DFT results

amorphous ZnSnO3, reaction Sn-O + NH3 → Sn-NH2 + H-O of one molecule with one Sn-O bond, at one 1.96 Å bond picked for a low transition state, with the attacked Sn bonded to 5 O, and the leaving O to 1 Sn and 2 Zn at angles of 110° and 112° to the bond, at the transition state by r2SCAN+rVV10 (remark: a learned potential made the glass; other bonds change too; the attacked bond doesn't fully break; a higher saddle may lie on the way) → atoms-in-molecules (AIM) charge on the Sn undergoing attack 2.47 e, partial charge (Bader) on the leaving O -1.30 e, atoms-in-molecules (AIM) net charge of the molecule's nitrogen -1.48 e, Bader effective charge of the H atom that undergoes transfer 0.58 e
SiO₂(101) (α-cristobalite, 4.9 single silanols/nm²), band of the bend of OH bonded to Si (one mode per cell) at the reacting site after the step O-H* + Hf(NEt2)4 → O-Hf(NEt2)3* + HNEt2, cell area 1.6 nm² by DFT (PBEsol) (remark: not checked against measurements; the product may have lower forms; rough, from few k-points) → absolute IR intensity A per cell (E ∥ surface, both directions summed) 23 km/mol
HfZrO4 (Pc), Al on Zr's site next to F on O's site, polar orthorhombic phase, Hf and Zr in alternate (001) planes, charge -1, spin 1/2, on the O site with 1 Hf and 2 Zr at a mean 2.11 Å, about C1 symmetry, nucleus: F with 1 Al at 1.93 Å, 1 Hf at 2.42 Å and 1 Zr at 2.47 Å, part of the defect, 2.47 Å from the atom with the most spin by PBEsol on HSE06 geometries (remark: in a test radical the isotropic part was over 25% off the all-electron value) → isotropic ¹⁹F hyperfine coupling constant 141 MHz, axial component b of the fluorine-19 hyperfine interaction (A∥ = a_iso + 2b) 18.7 MHz
α-aluminum(III) oxide, Zn_Al-Y_Al complex, charge 0, spin 1/2, about C1 symmetry, nucleus: O with 4 Al at 1.86 to 2.00 Å, 2.48 Å from the atom with the most spin by PBEsol on HSE06 geometries → ¹⁷O hyperfine coupling (Axx + Ayy + Azz)/3 -8.01 MHz, A_dip(¹⁷O) (A∥ = A_iso + 2A_dip) -16.7 MHz, Voronoi spin population of the atom 0.102 electrons
diplatinum silicide (Pt₂Si) (I4/mmm, no. 139), free-standing (001) nanofilm (thickness 1.89 nm), 13-atomic-layer slab, Si termination on both surfaces, 300 K, current ∥ [010] by r2SCAN meta-GGA (remark: not checked against measurements) → width-normalised Sharvin conductance GSh/W 10.6 G₀/nm, Sharvin conductance per unit area 0.434 ×10¹⁵ S/m², ballistic conductance per unit area relative to bulk 0.873, σ/σ_bulk in the constant relaxation time approximation with τ = τ_bulk 0.552
amorphous Ga-Zn oxide (Ga:Zn = 1:2), O atom (bonded to 2 Ga and 1 Zn; 3.28 Å from the defect) at an O vacancy (charge +2; the missing O was bonded to 1 Ga and 3 Zn; nearest metals Zn at 2.3 Å, Zn at 2.4 Å, Zn at 2.7 Å, Ga at 3.0 Å and Ga at 3.5 Å) by HSE06 on r2SCAN geometries (remark: such values missed their lab check; a learned potential made the glass) → C_Q (e²qQ/h) of ¹⁷O 4.86 MHz
hexagonal lanthanum sesquioxide, Fe_La center, charge +2, spin 7/2, about Cs symmetry, nucleus: O with 5 La at 2.64 to 2.78 Å and 3 O at 2.66 to 3.02 Å, 3.28 Å from the atom with the most spin, mean of 2 alike by HSE06 hybrid DFT → site-projected net spin of p character (PAW sphere) 0.660 electrons
N_O near the SiO₂/Si₃N₄ interface, a-Si₃N₄ side, 0.3 Å from interface 2, site with 2 Si nearest neighbors by HSE06 hybrid DFT (remark: one site in one model) → net spin magnetic moment in charge state +1 0.00 Bohr magnetons, shortest interatomic distance from the N atom to a bonded neighbor, N, charge state +1 1.533 angstrom, intrinsic atomic orbital charge, N atom, q = +1 -0.74 e